clean monoclinic HfO2(001) slab, surface O atom (bonded to 2 Hf, and to C of the adsorbate; 0.2 Å above the adsorbate-free surface's top heavy atom; one of 2 alike) beside intact adsorbed CoCp(CO)2, coverage 0.95 per nm² / PBEsol ΔSCF on r2SCAN+rVV10 geometries (remark: its lab check passed, but had no case like this; the surface is metastable, as it has a lower form; a bond of the surface opens; less sure, as electrons probably drifted into a level that the hole pulls down) / BE(O 1s) relative to E_vac of the surface prior to adsorption (single-line experimental calibration) 537.44 eV / ΔBE(O 1s) vs. the substrate peak 1.26 eV
amorphous SiO2 surface at a coverage of 4.1 OH per nm², surface O atom (bonded to Si, and to Zn of the adsorbate; 0.5 Å below the adsorbate-free surface's top heavy atom; one of 2 alike) beside the adsorbed product of the step O-H* + O-ZnMe* → (O)2Zn* + CH4 (earlier: ZnMe2 binds at O-H and loses Me as CH4), coverage 0.69 per nm² / r2SCAN ΔSCF on r2SCAN+rVV10 geometries (remark: its lab check passed, but had no case like this; one small patch, and a learned potential made the glass; the surface is metastable, as it has a lower form; the product may have lower forms) / BE(O 1s) relative to E_vac of the surface prior to adsorption (single-line experimental calibration) 536.86 eV / ΔBE(O 1s) vs. the substrate peak -1.34 eV / O 1s initial-state shift vs. the substrate line -1.09 eV / ΔBE_final(O 1s) vs. substrate peak -0.25 eV